Computed values

* bare Cu(111), reaction [C5H7O2]* + Ru(tmm)(CO)3 → [C5H7O2]Ru(tmm)(CO)2* + CO (Ru(tmm)(CO)3 = tricarbonyl(trimethylenemethane)ruthenium) at a full inhibitor layer of acetylacetone (enol) (bound by Hacac → C5H7O2* + ½ H2; 2.7 per nm²), 1.48 nm² cell, gas at 10 Pa: transition-state theory on optB88-vdW//r2SCAN+rVV10 (remark: not checked against measurements; from a constrained structure, not a true saddle; the final products' energy is unknown; with estimated vibrations) log10 of net reaction events per site per second at 150 °C, disregarding competing reactions -18.7, log10 of net reaction events per site per second at 250 °C, disregarding competing reactions -15.2, log10 of net reaction events per site per second at 350 °C, disregarding competing reactions -12.7
* alpha-Al2O3 (R-3c), indium-on-aluminum substitution (InAl), charge +1, spin 1/2, about C1 symmetry, nucleus: Al with 6 O at 1.85 to 1.97 Å, 3.23 Å from the atom with the most spin: PBEsol on HSE06 geometries ²⁷Al quadrupolar coupling constant -2.02 MHz, N↑ − N↓ in the atom's Voronoi cell -0.001 electrons
* vacuum-separated HfO2 (001) slab containing 6 cation planes and constructed from the non-centrosymmetric orthorhombic structure (space group Pca2_1), bulk P ∥ c, 2 H2O/face taken up in a 26 Å² cell, P+ and P− faces as cut: LDA on r2SCAN+rVV10 geometries (remark: not checked against measurements; the film left that phase as it relaxed, and what it became depends on the search) surface excess energy per unit area relative to the parent crystal and gaseous H2O at 0 K, averaged over both sides -0.726 J m⁻², E_form from bulk monoclinic P21/c and free molecular H2O at 0 K -149.4 meV per cation
* α-quartz SiO2(0001) surface with 9.7 geminal OH groups per nm², etch step (*O)2SiF2 + HBr(g) → (*O)SiBrF2 + *OH (HBr breaking the Si-O back bond), cell area 1.44 nm²: rev-vdW-DF2//r2SCAN+rVV10 (remark: not checked against measurements) adsorption energy of the pre-reaction complex (negative if exothermic) -0.49 eV, energy change on forming the product from the separated reactants 0.68 eV, reaction energy from separated reactants to product at the most favorable site found 0.34 eV
* otherwise passivated Si(001)-(2×1):Cl surface, reaction SiH3CH3(g) → SiH3* + CH3* (dissociative adsorption) at the two atoms of one dimer (bare Si and bare Si), cell area 2.36 nm²: transition-state theory on HSE06-D3(BJ)//r2SCAN+rVV10 (remark: r2SCAN+rVV10 missed its lab check on barriers; a higher saddle may lie on the way) log10 of the barrier-crossing rate in s⁻¹ per vacant site from the gas phase at 400 °C and 1 Torr -1.7, log10 of the barrier-crossing rate in s⁻¹ per vacant site from the gas phase at 600 °C and 1 Torr -0.9, log10 of the barrier-crossing rate in s⁻¹ per vacant site from the gas phase at 800 °C and 1 Torr -0.4, log10 of the barrier-crossing rate in s⁻¹ per vacant site from the gas phase at 1000 °C and 1 Torr 0.0, log10 of the first-order rate constant in s⁻¹ for barrier crossing from the adsorbed state at 400 °C 2.9, log10 of the first-order rate constant in s⁻¹ for barrier crossing from the adsorbed state at 600 °C 4.9
* amorphous InGaZnO4 (a-InGaZnO4), O atom (bonded to 2 In and 1 Ga; to 2 In, 1 Ga and 1 Zn without the defect; 2.38 Å from the defect) at an O vacancy holding one H (charge +1; as H on metal; the missing O was bonded to 3 In and 1 Zn; nearest metals Zn at 1.8 Å, In at 2.1 Å, In at 2.4 Å, In at 2.5 Å and Ga at 3.6 Å): DFT (r2SCAN) (remark: such values missed their lab check; a learned potential made the glass) ¹⁷O quadrupolar coupling constant C_Q 4.31 MHz, η (EFG) 0.31
* amorphous In-Ga-Zn oxide (In:Ga:Zn = 4:2:3), In atom (neighbours O at 2.07, 2.12, 2.18 and 2.19 Å; H at 1.78 Å; nearest metal Zn at 3.20 Å; 1.78 Å from the defect) at interstitial H (charge -1; as H on metal; nearest metals In at 1.8 Å, Zn at 1.8 Å, Ga at 2.8 Å, In at 2.9 Å and Zn at 3.0 Å): LAK on r2SCAN geometries (remark: such values missed their lab check, which had only other elements; a learned potential made the glass; usually not the lowest form at this charge; the sign means little, as η is near 1) C_Q (e²qQ/h) of ¹¹⁵In -215 MHz, η (EFG) 0.94
* MgO (Fm-3m), silver interstitial (Ag(i)): hybrid DFT (HSE06) (remark: a lower state may be missing; less sure for a partly filled d or f shell; a charge may not be stable; the carriers may be the host's own; the host's gap may be too narrow; this method missed its lab check) ε(2+/3+) − E_v 0.20 eV, E_c − ε(2+/3+) 6.34 eV
* dissociative electron attachment to gas-phase TeI yielding I⁻ and Te: r2SCAN-D4//ωB97X-D3(BJ) (remark: not checked against measurements) thermochemical threshold E_th(0 K) -1.11 eV
* α-Ta: TASK (remark: not checked against measurements) A_FS (sum of spin-up and spin-down) 69.4 Å⁻², average Fermi velocity 7.26 ×10⁵ m/s, electronic density of states at the Fermi energy, N(E_F) 1.14 states/(eV atom)
* Cd-doped InAs (F-43m, 2.8×10²⁰ cm⁻³, 1.56% of In sites substituted), neutral dopant superlattice, r2SCAN+rVV10 cell parameters of the undoped host: DFT (r2SCAN) (remark: not checked against measurements) spin–orbit coupling (SOC) contribution to the depth of E_F below the valence band top for the pure host with rigid bands at the same hole density 0.083 eV
* amorphous multicomponent oxide with In, Ga and Zn cations in a mole ratio of 1:4:1, In atom (neighbours O at 2.13, 2.17, 2.20, 2.23, 2.29 and 2.44 Å; nearest metal Ga at 3.29 Å; 5.29 Å from the defect) at an O vacancy (charge +1; the missing O was bonded to 3 Ga; nearest metals Ga at 1.7 Å, Ga at 2.1 Å, Ga at 2.4 Å, Ga at 3.4 Å and In at 3.6 Å): HSE06 on r2SCAN geometries (remark: not checked against measurements; a learned potential made the glass; this method's Ga and In couplings were 30 to 70% too small in two measured radicals; the isotropic part lacks core polarization; this form is never the stable one in HSE06) A_iso(¹¹⁵In) 57.2 MHz, smallest-magnitude eigenvalue of the In-115 hyperfine matrix 55.1 MHz, ¹¹⁵In A-tensor principal value (middle by absolute value) 55.2 MHz, ¹¹⁵In hyperfine interaction along the principal axis of strongest coupling 61.4 MHz
* amorphous multicomponent oxide with In, Ga and Zn cations in a mole ratio of 3:1:2, Zn atom (neighbours O at 1.97, 1.99 and 1.99 Å; H at 1.63 Å; nearest metal Zn at 2.84 Å; 1.63 Å from the defect) at interstitial H (charge -1; as H on metal; nearest metals Zn at 1.6 Å, Zn at 1.7 Å, Ga at 3.1 Å, In at 3.3 Å and In at 3.3 Å): HSE06 ΔSCF on r2SCAN geometries (remark: not checked against measurements; a learned potential made the glass; usually not the lowest form at this charge; without the cell's charged background, about 0.2 eV higher per unit of positive charge) Zn 2p binding energy relative to the average for zinc in the defect-free film -0.14 eV
* interfacial Ti in the Mo(110)/SiO2(0001) coincidence interface (crystalline SiO2, α-quartz structure, O-terminated), substituting for Mo 0.8 Å from the interface plane, one solute atom per 1.19 nm², matched at 17:6 surface cells, rotated by 4.7°, SiO2 strained by -0.9% and -4.3%: DFT (r2SCAN) (remark: not checked against measurements; an idealized interface, with no sites tried inside the SiO2; the partner has distorted) E_seg relative to a substitutional site in bulk Mo (negative if bound) -0.87 eV
* Ru (P63/mmc), boron interstitial (B(i)), B2H6 and H2 partial pressures of 1 bar each, compound formation neglected: PBEsol on rescaled r2SCAN geometries (remark: the same calculation in r2SCAN missed its lab check on heats of solution; beyond the dilute limit, so only a formal value) common logarithm of the equilibrium B-to-host atom ratio in solid solution at 400 °C -1.8, common logarithm of the equilibrium B-to-host atom ratio in solid solution at 800 °C 0.8
* gaseous CrBr, name: chromium monobromide: PBE0-D3(BJ)//ωB97X-D3(BJ) (remark: not checked against measurements) IP_vert 8.34 eV, adiabatic IP 8.28 eV, vertical electron affinity 1.14 eV